Calculations on BiMgIrO6 (P-31c) (at 300 K) with DFT (r2SCAN) yield a frequency at 50% cumulative lattice thermal conductivity for 100 nm grains of 84 1/cm and a frequency at 90% cumulative lattice thermal conductivity for 100 nm grains of 194 1/cm.
With r2SCAN+U, we obtain for CoMnSc₂O₆ (P2₁/c, No. 14) (at 600 K) a frequency at 50% cumulative lattice thermal conductivity for 100 nm grains of 95 1/cm and a frequency at 90% cumulative lattice thermal conductivity for 100 nm grains of 407 1/cm.
With r2SCAN+rVV10, we obtain for Ba₂Ag₂AsP (P6̄m2, No. 187) (at 600 K) a frequency at 50% cumulative lattice thermal conductivity for 100 nm grains of 54 1/cm and a frequency at 90% cumulative lattice thermal conductivity for 100 nm grains of 98 1/cm.
With DFT (r2SCAN), we obtain for ZnScInS₄ (Imma, No. 74) (at 600 K) a frequency at 50% cumulative lattice thermal conductivity for 100 nm grains of 50 1/cm and a frequency at 90% cumulative lattice thermal conductivity for 100 nm grains of 172 1/cm.